When an O atom (neighbours Ga at 1.94 Å (which has 4 O), Zn at 2.03 Å (5 O), Ga at 2.04 Å (5 O), Zn at 2.07 Å (4 O); 2.33 Å from the defect) at interstitial H (charge 0; as H on metal; nearest metals Zn at 1.7 Å, In at 2.1 Å, Ga at 2.7 Å, Zn at 2.8 Å and Ga at 3.0 Å) in amorphous InGaZnO4 (cooled at 270 K/ps) is calculated with HSE06 on r2SCAN geometries (remark: a learned potential made the glass; the structure isn't a minimum in HSE06; this form is never the stable one in HSE06), the N<sub>s</sub>↑ − N<sub>s</sub>↓ in the atom's PAW sphere is 0.004 electrons and the p contribution to the atom's net spin in its projector augmented-wave (PAW) sphere is 0.116 electrons.

When a Ga atom (neighbours O at 1.85, 1.88, 1.92 and 2.22 Å; nearest metal Ga at 3.00 Å; 1.54 Å from the defect) with the most spin in its sphere at an O vacancy (charge +1; the missing O was bonded to 3 Ga; nearest metals Ga at 1.5 Å, Ga at 1.8 Å, Ga at 2.3 Å, Ga at 3.2 Å and Ga at 3.3 Å) in am-Ga<sub>2</sub>O<sub>3</sub> is calculated with r2SCAN (remark: a learned potential made the glass; this form is never the stable one in HSE06), the N<sub>s</sub>↑ − N<sub>s</sub>↓ in the atom's PAW sphere is 0.060 electrons, the p contribution to the atom's net spin in its projector augmented-wave (PAW) sphere is 0.070 electrons and the spin-up minus spin-down d occupation in the atom's PAW sphere is 0.014 electrons.

When a Zn atom (neighbours O at 1.92, 2.00, 2.08 and 2.20 Å; H at 1.87 Å; nearest metal Zn at 2.60 Å; 1.87 Å from the defect) at an O vacancy holding one H (charge 0; as H on metal; the missing O was bonded to 2 In and 2 Zn; nearest metals Zn at 1.9 Å, Zn at 2.1 Å, In at 2.1 Å, In at 2.3 Å and In at 3.7 Å) in amorphous In-Ga-Zn oxide (In:Ga:Zn = 5:1:6) is calculated with LAK on r2SCAN geometries (remark: a learned potential made the glass; this form is never the stable one in HSE06), the N<sub>s</sub>↑ − N<sub>s</sub>↓ in the atom's PAW sphere is 0.005 electrons, the p contribution to the atom's net spin in its projector augmented-wave (PAW) sphere is 0.009 electrons and the spin-up minus spin-down d occupation in the atom's PAW sphere is 0.019 electrons.

We ran r2SCAN on an In atom (neighbours O at 2.09, 2.11, 2.17, 2.20 and 2.23 Å; nearest metal In at 3.06 Å; 4.45 Å from the defect) at an O vacancy (charge +1; the missing O was bonded to 2 In and 2 Zn; nearest metals Zn at 2.0 Å, In at 2.1 Å, In at 2.3 Å, Zn at 2.5 Å and In at 3.2 Å) in amorphous phase of In-Ga-Zn-O with 1:1:2 cation stoichiometry (remark: a learned potential made the glass; this form is never the stable one in HSE06) and found that its N<sub>s</sub>↑ − N<sub>s</sub>↓ in the atom's PAW sphere is 0.005 electrons, its p contribution to the atom's net spin in its projector augmented-wave (PAW) sphere is 0.002 electrons and its spin-up minus spin-down d occupation in the atom's PAW sphere is 0.000 electrons.

We ran LAK on r2SCAN geometries on a Ga atom (neighbours O at 1.86, 1.87, 1.91 and 2.11 Å; nearest metal Ga at 2.65 Å; 4.86 Å from the defect) at an O vacancy holding one H (charge 0; as H on metal; the missing O was bonded to 2 Ga and 2 Zn; nearest metals Zn at 1.7 Å, Ga at 2.1 Å, Zn at 2.4 Å, Ga at 2.5 Å and Ga at 3.5 Å) in non-crystalline Ga-Zn oxide of metal composition Ga:Zn = 2:1 (remark: a learned potential made the glass; this form is never the stable one in HSE06) and found that its N<sub>s</sub>↑ − N<sub>s</sub>↓ in the atom's PAW sphere is 0.042 electrons, its p contribution to the atom's net spin in its projector augmented-wave (PAW) sphere is 0.030 electrons and its spin-up minus spin-down d occupation in the atom's PAW sphere is 0.013 electrons.

We ran r2SCAN on a Zn atom (neighbours O at 1.89, 1.90, 1.95 and 2.34 Å; nearest metal Zn at 3.05 Å; 4.89 Å from the defect) at an O vacancy (charge +1; the missing O was bonded to 2 Ga and 2 Zn; nearest metals Zn at 1.9 Å, Ga at 2.0 Å, Ga at 2.5 Å, Zn at 2.6 Å and Zn at 3.1 Å) in non-crystalline Ga-Zn oxide of metal composition Ga:Zn = 1:1 (remark: a learned potential made the glass; this form is never the stable one in HSE06) and found that its N<sub>s</sub>↑ − N<sub>s</sub>↓ in the atom's PAW sphere is 0.003 electrons, its p contribution to the atom's net spin in its projector augmented-wave (PAW) sphere is 0.003 electrons and its spin-up minus spin-down d occupation in the atom's PAW sphere is 0.001 electrons.

When a Zn atom (neighbours O at 1.99, 2.01, 2.11, 2.12 and 2.30 Å; nearest metal Zn at 3.00 Å; 3.66 Å from the defect) at interstitial H (charge 0; as H on metal; nearest metals Zn at 1.7 Å, Zn at 1.8 Å, Ga at 3.1 Å, Ga at 3.2 Å and Zn at 3.7 Å) in amorphous In-Ga-Zn oxide (In:Ga:Zn = 1:1:4) is calculated with HSE06 on r2SCAN geometries (remark: a learned potential made the glass; the structure isn't a minimum in HSE06; this form is never the stable one in HSE06), the N<sub>s</sub>↑ − N<sub>s</sub>↓ in the atom's PAW sphere is -0.001 electrons, the p contribution to the atom's net spin in its projector augmented-wave (PAW) sphere is -0.001 electrons and the spin-up minus spin-down d occupation in the atom's PAW sphere is 0.003 electrons.

When an O atom (neighbours Zn at 1.94 Å (which has 4 O), Zn at 1.95 Å (4 O), In at 2.10 Å (5 O), In at 2.38 Å (6 O); 2.38 Å from the defect) at interstitial H (charge 0; as H on metal; nearest metals Zn at 2.0 Å, In at 2.2 Å, Zn at 2.6 Å, In at 2.8 Å and In at 3.1 Å) in amorphous phase of In-Ga-Zn-O with 4:1:1 cation stoichiometry is calculated with r2SCAN (remark: a learned potential made the glass; the structure isn't a minimum in HSE06; this form is never the stable one in HSE06), the N<sub>s</sub>↑ − N<sub>s</sub>↓ in the atom's PAW sphere is 0.002 electrons and the p contribution to the atom's net spin in its projector augmented-wave (PAW) sphere is 0.095 electrons.

When an H atom (neighbours Zn at 1.64 Å (which has 3 O), Zn at 1.73 Å (3 O); nearest O at 2.58 and 2.68 Å) at an O vacancy holding one H (charge 0; as H on metal; the missing O was bonded to 1 In and 3 Zn; nearest metals In at 1.9 Å, Zn at 1.9 Å, In at 2.4 Å, In at 2.6 Å and Zn at 3.2 Å) in non-crystalline In-Zn oxide of metal composition In:Zn = 1:2 is calculated with r2SCAN (remark: a learned potential made the glass; it may ionize in a larger cell; this form is never the stable one in HSE06), the N<sub>s</sub>↑ − N<sub>s</sub>↓ in the atom's PAW sphere is 0.003 electrons.

We ran HSE06 on r2SCAN geometries on a Ga atom (neighbours O at 1.82, 1.83, 1.84 and 1.86 Å; nearest metal Zn at 2.91 Å; 2.6 Å from the defect) at interstitial H (charge 0; as H on metal; nearest metals Zn at 1.7 Å, In at 2.3 Å, Zn at 2.5 Å, Ga at 2.6 Å and Ga at 3.2 Å) in amorphous phase of In-Ga-Zn-O with 1:3:6 cation stoichiometry (remark: a learned potential made the glass; the structure isn't a minimum in HSE06; this form is never the stable one in HSE06) and found that its N<sub>s</sub>↑ − N<sub>s</sub>↓ in the atom's PAW sphere is -0.001 electrons, its p contribution to the atom's net spin in its projector augmented-wave (PAW) sphere is -0.002 electrons and its spin-up minus spin-down d occupation in the atom's PAW sphere is 0.000 electrons.

We ran r2SCAN on a Zn atom (neighbours O at 1.89, 1.92, 2.02 and 2.16 Å; nearest metal Zn at 2.66 Å; 2.46 Å from the defect) at an O vacancy (charge +1; the missing O was bonded to 1 In and 2 Zn; nearest metals In at 1.4 Å, Zn at 2.5 Å, Zn at 2.8 Å, In at 3.0 Å and Zn at 3.2 Å) in amorphous In-Ga-Zn oxide (In:Ga:Zn = 2:1:3) (remark: a learned potential made the glass; this form is never the stable one in HSE06) and found that its N<sub>s</sub>↑ − N<sub>s</sub>↓ in the atom's PAW sphere is -0.002 electrons, its p contribution to the atom's net spin in its projector augmented-wave (PAW) sphere is 0.000 electrons and its spin-up minus spin-down d occupation in the atom's PAW sphere is 0.007 electrons.

When an O atom (neighbours Ga at 1.83 Å (which has 3 O), Ga at 1.86 Å (4 O), Zn at 1.99 Å (4 O); 2.99 Å from the defect) at an O vacancy (charge +1; the missing O was bonded to 3 Ga; nearest metals Ga at 1.8 Å, Ga at 2.4 Å, Ga at 2.8 Å, Ga at 2.9 Å and Ga at 3.1 Å) in amorphous In-Ga-Zn oxide (In:Ga:Zn = 1:4:1) is calculated with r2SCAN (remark: a learned potential made the glass; this form is never the stable one in HSE06), the N<sub>s</sub>↑ − N<sub>s</sub>↓ in the atom's PAW sphere is 0.005 electrons and the p contribution to the atom's net spin in its projector augmented-wave (PAW) sphere is 0.055 electrons.

We ran r2SCAN on an In atom (neighbours O at 2.15, 2.16, 2.19, 2.20 and 2.32 Å; nearest metal In at 3.09 Å; 2.14 Å from the defect) with the most spin in its sphere at an O vacancy (charge +1; the missing O was bonded to 4 In; nearest metals In at 2.1 Å, In at 2.2 Å, In at 2.3 Å, In at 2.7 Å and Ga at 3.6 Å) in non-crystalline In-Ga oxide of metal composition In:Ga = 2:1 (remark: a learned potential made the glass; this form is never the stable one in HSE06) and found that its N<sub>s</sub>↑ − N<sub>s</sub>↓ in the atom's PAW sphere is 0.064 electrons, its p contribution to the atom's net spin in its projector augmented-wave (PAW) sphere is 0.057 electrons and its spin-up minus spin-down d occupation in the atom's PAW sphere is 0.011 electrons.

When an O atom (neighbours Ga at 1.92 Å (which has 4 O), Zn at 2.00 Å (4 O), In at 2.17 Å (4 O), Zn at 2.19 Å (4 O); 3.05 Å from the defect) at an O vacancy (charge +1; the missing O was bonded to 2 In and 1 Ga; nearest metals In at 1.6 Å, In at 2.3 Å, Ga at 2.8 Å, Zn at 3.3 Å and Ga at 3.4 Å) in amorphous phase of In-Ga-Zn-O with 1:3:2 cation stoichiometry is calculated with r2SCAN (remark: a learned potential made the glass; this form is never the stable one in HSE06), the N<sub>s</sub>↑ − N<sub>s</sub>↓ in the atom's PAW sphere is 0.004 electrons and the p contribution to the atom's net spin in its projector augmented-wave (PAW) sphere is 0.033 electrons.

We ran HSE06 on r2SCAN geometries on an In atom (neighbours O at 2.13, 2.16, 2.20, 2.25 and 2.39 Å; nearest metal Ga at 3.00 Å; 2.0 Å from the defect) with the most spin in its sphere at an O vacancy (charge +1; the missing O was bonded to 1 In and 2 Ga; nearest metals In at 2.0 Å, Ga at 2.0 Å, Ga at 3.1 Å, Ga at 3.1 Å and Ga at 3.5 Å) in amorphous In-Ga oxide (In:Ga = 1:5) (remark: a learned potential made the glass; this form is never the stable one in HSE06) and found that its N<sub>s</sub>↑ − N<sub>s</sub>↓ in the atom's PAW sphere is 0.114 electrons, its p contribution to the atom's net spin in its projector augmented-wave (PAW) sphere is 0.053 electrons and its spin-up minus spin-down d occupation in the atom's PAW sphere is 0.009 electrons.

We ran LAK on r2SCAN geometries on a Ga atom (neighbours O at 1.91, 1.92, 1.94, 1.96 and 1.98 Å; nearest metal Ga at 2.83 Å; 4.82 Å from the defect) at an O vacancy (charge +1; the missing O was bonded to 2 Ga and 1 Zn; nearest metals Ga at 1.6 Å, Zn at 2.0 Å, Ga at 2.5 Å, Ga at 2.8 Å and Ga at 3.2 Å) in non-crystalline Ga-Zn oxide of metal composition Ga:Zn = 5:1 (remark: a learned potential made the glass; this form is never the stable one in HSE06) and found that its N<sub>s</sub>↑ − N<sub>s</sub>↓ in the atom's PAW sphere is 0.003 electrons, its p contribution to the atom's net spin in its projector augmented-wave (PAW) sphere is 0.002 electrons and its spin-up minus spin-down d occupation in the atom's PAW sphere is 0.001 electrons.

We ran r2SCAN on an O atom (neighbours In at 2.12 Å (which has 5 O), In at 2.21 Å (4 O), In at 2.23 Å (6 O), In at 2.24 Å (6 O); 2.43 Å from the defect) at an O vacancy holding one H (charge 0; as H on metal; the missing O was bonded to 2 In, 1 Ga and 1 Zn; nearest metals In at 2.0 Å, In at 2.1 Å, In at 2.5 Å, Zn at 2.6 Å and Ga at 3.2 Å) in amorphous In-Ga-Zn oxide (In:Ga:Zn = 3:1:1) (remark: a learned potential made the glass; this form is never the stable one in HSE06) and found that its N<sub>s</sub>↑ − N<sub>s</sub>↓ in the atom's PAW sphere is 0.007 electrons and its p contribution to the atom's net spin in its projector augmented-wave (PAW) sphere is 0.068 electrons.

When an O atom (neighbours Ga at 1.83 Å (which has 3 O), Zn at 1.99 Å (4 O), Zn at 2.06 Å (4 O), Zn at 2.11 Å (4 O); 3.25 Å from the defect) at an O vacancy (charge +1; the missing O was bonded to 1 Ga and 3 Zn; nearest metals Ga at 1.8 Å, Zn at 2.3 Å, Zn at 2.3 Å, Zn at 2.4 Å and Zn at 3.5 Å) in non-crystalline Ga-Zn oxide of metal composition Ga:Zn = 1:5 is calculated with LAK on r2SCAN geometries (remark: a learned potential made the glass; this form is never the stable one in HSE06), the N<sub>s</sub>↑ − N<sub>s</sub>↓ in the atom's PAW sphere is 0.003 electrons and the p contribution to the atom's net spin in its projector augmented-wave (PAW) sphere is 0.042 electrons.

When an In atom (neighbours O at 2.08, 2.10, 2.20, 2.21, 2.24 and 2.35 Å; nearest metal In at 3.15 Å; 4.95 Å from the defect) at an O vacancy (charge +1; the missing O was bonded to 3 Ga; nearest metals Ga at 1.9 Å, Ga at 2.2 Å, Ga at 2.2 Å, Ga at 3.3 Å and In at 3.3 Å) in non-crystalline In-Ga oxide of metal composition In:Ga = 1:1 is calculated with LAK on r2SCAN geometries (remark: a learned potential made the glass; it may ionize in a larger cell; this form is never the stable one in HSE06), the N<sub>s</sub>↑ − N<sub>s</sub>↓ in the atom's PAW sphere is 0.004 electrons, the p contribution to the atom's net spin in its projector augmented-wave (PAW) sphere is 0.003 electrons and the spin-up minus spin-down d occupation in the atom's PAW sphere is 0.001 electrons.

We ran LAK on r2SCAN geometries on an O atom (neighbours Ga at 1.85 Å (which has 3 O), Zn at 2.11 Å (5 O), Zn at 2.15 Å (5 O), In at 2.30 Å (5 O); 2.78 Å from the defect) at an O vacancy (charge +1; the missing O was bonded to 2 In, 1 Ga and 1 Zn; nearest metals Ga at 1.8 Å, Zn at 1.9 Å, In at 2.7 Å, In at 2.8 Å and Zn at 3.3 Å) in amorphous In-Ga-Zn oxide (In:Ga:Zn = 2:1:2) (remark: a learned potential made the glass; this form is never the stable one in HSE06) and found that its N<sub>s</sub>↑ − N<sub>s</sub>↓ in the atom's PAW sphere is 0.004 electrons and its p contribution to the atom's net spin in its projector augmented-wave (PAW) sphere is 0.050 electrons.

When an In atom (neighbours O at 2.12, 2.12, 2.13, 2.18, 2.39 and 2.50 Å; nearest metal Zn at 3.01 Å; 5.82 Å from the defect) at an O vacancy holding one H (charge 0; as H on metal; the missing O was bonded to 2 In, 1 Ga and 1 Zn; nearest metals Ga at 2.0 Å, In at 2.1 Å, In at 2.2 Å, Zn at 2.4 Å and In at 3.4 Å) in amorphous In-Ga-Zn oxide (In:Ga:Zn = 5:1:3) is calculated with HSE06 on r2SCAN geometries (remark: a learned potential made the glass; this form is never the stable one in HSE06), the N<sub>s</sub>↑ − N<sub>s</sub>↓ in the atom's PAW sphere is 0.001 electrons, the p contribution to the atom's net spin in its projector augmented-wave (PAW) sphere is 0.001 electrons and the spin-up minus spin-down d occupation in the atom's PAW sphere is 0.000 electrons.

We ran LAK on r2SCAN geometries on an O atom (neighbours Ga at 1.79 Å (which has 3 O), In at 2.12 Å (5 O), In at 2.22 Å (7 O); 2.72 Å from the defect) at an O vacancy (charge +1; the missing O was bonded to 2 Ga; nearest metals Ga at 1.7 Å, Ga at 1.9 Å, Ga at 2.6 Å, In at 3.3 Å and In at 3.6 Å) in amorphous In-Ga oxide (In:Ga = 1:2) (remark: a learned potential made the glass; this form is never the stable one in HSE06) and found that its N<sub>s</sub>↑ − N<sub>s</sub>↓ in the atom's PAW sphere is 0.006 electrons and its p contribution to the atom's net spin in its projector augmented-wave (PAW) sphere is 0.078 electrons.

We ran HSE06 on r2SCAN geometries on an O atom (neighbours Ga at 1.89 Å (which has 4 O), Zn at 1.90 Å (3 O), Ga at 1.93 Å (4 O); 2.42 Å from the defect) at an O vacancy (charge +1; the missing O was bonded to 1 In, 2 Ga and 1 Zn; nearest metals Ga at 1.8 Å, Ga at 1.9 Å, In at 2.2 Å, Zn at 2.2 Å and In at 3.7 Å) in amorphous phase of In-Ga-Zn-O with 2:1:1 cation stoichiometry (remark: a learned potential made the glass; this form is never the stable one in HSE06) and found that its N<sub>s</sub>↑ − N<sub>s</sub>↓ in the atom's PAW sphere is 0.007 electrons and its p contribution to the atom's net spin in its projector augmented-wave (PAW) sphere is 0.039 electrons.

When a Ga atom (neighbours O at 1.80, 1.83 and 1.90 Å; nearest metal In at 2.95 Å; 2.37 Å from the defect) with the most spin in its sphere at an O vacancy (charge +1; the missing O was bonded to 1 In, 1 Ga and 1 Zn; nearest metals Zn at 2.1 Å, In at 2.4 Å, Ga at 2.4 Å, Ga at 2.6 Å and Zn at 3.2 Å) in amorphous phase of In-Ga-Zn-O with 3:2:1 cation stoichiometry is calculated with LAK on r2SCAN geometries (remark: a learned potential made the glass; this form is never the stable one in HSE06), the N<sub>s</sub>↑ − N<sub>s</sub>↓ in the atom's PAW sphere is 0.066 electrons, the p contribution to the atom's net spin in its projector augmented-wave (PAW) sphere is 0.091 electrons and the spin-up minus spin-down d occupation in the atom's PAW sphere is 0.013 electrons.

We ran HSE06 on r2SCAN geometries on an In atom (neighbours O at 2.07, 2.08, 2.36, 2.39 and 2.39 Å; nearest metal Ga at 3.05 Å; 2.01 Å from the defect) at an O vacancy (charge +1; the missing O was bonded to 1 In and 2 Ga; nearest metals Ga at 1.7 Å, In at 2.0 Å, Ga at 2.4 Å, Zn at 2.7 Å and Ga at 3.6 Å) in amorphous phase of In-Ga-Zn-O with 1:2:1 cation stoichiometry (remark: a learned potential made the glass; this form is never the stable one in HSE06) and found that its N<sub>s</sub>↑ − N<sub>s</sub>↓ in the atom's PAW sphere is 0.047 electrons, its p contribution to the atom's net spin in its projector augmented-wave (PAW) sphere is 0.042 electrons and its spin-up minus spin-down d occupation in the atom's PAW sphere is 0.011 electrons.

We ran r2SCAN on a Zn atom (neighbours O at 1.90, 1.94 and 1.96 Å; nearest metal Ga at 2.97 Å; 3.85 Å from the defect) at an O vacancy (charge +1; the missing O was bonded to 1 Ga and 3 Zn; nearest metals Ga at 2.0 Å, Zn at 2.1 Å, Zn at 2.3 Å, Zn at 2.4 Å and Zn at 3.5 Å) in non-crystalline Ga-Zn oxide of metal composition Ga:Zn = 1:2 (remark: a learned potential made the glass; this form is never the stable one in HSE06) and found that its N<sub>s</sub>↑ − N<sub>s</sub>↓ in the atom's PAW sphere is 0.004 electrons, its p contribution to the atom's net spin in its projector augmented-wave (PAW) sphere is 0.002 electrons and its spin-up minus spin-down d occupation in the atom's PAW sphere is 0.000 electrons.

When a Ga atom (neighbours O at 1.87, 1.89 and 1.91 Å; nearest metal Ga at 3.12 Å; 1.83 Å from the defect) with the most spin in its sphere at an O vacancy (charge +1; the missing O was bonded to 2 In and 2 Ga; nearest metals Ga at 1.8 Å, Ga at 2.1 Å, In at 2.2 Å, In at 2.5 Å and Zn at 3.3 Å) in amorphous phase of In-Ga-Zn-O with 2:3:1 cation stoichiometry is calculated with r2SCAN (remark: a learned potential made the glass; this form is never the stable one in HSE06), the N<sub>s</sub>↑ − N<sub>s</sub>↓ in the atom's PAW sphere is 0.115 electrons, the p contribution to the atom's net spin in its projector augmented-wave (PAW) sphere is 0.087 electrons and the spin-up minus spin-down d occupation in the atom's PAW sphere is 0.004 electrons.

When an O atom (neighbours Ga at 1.87 Å (which has 3 O), Zn at 2.07 Å (5 O), In at 2.12 Å (6 O), In at 2.31 Å (6 O); 3.12 Å from the defect) at an O vacancy (charge +1; the missing O was bonded to 1 In, 1 Ga and 1 Zn; nearest metals Ga at 1.9 Å, Zn at 2.3 Å, In at 2.6 Å, Zn at 3.0 Å and In at 3.5 Å) in amorphous phase of In-Ga-Zn-O with 4:2:3 cation stoichiometry is calculated with HSE06 on r2SCAN geometries (remark: a learned potential made the glass; it may ionize in a larger cell; this form is never the stable one in HSE06), the N<sub>s</sub>↑ − N<sub>s</sub>↓ in the atom's PAW sphere is 0.005 electrons and the p contribution to the atom's net spin in its projector augmented-wave (PAW) sphere is 0.046 electrons.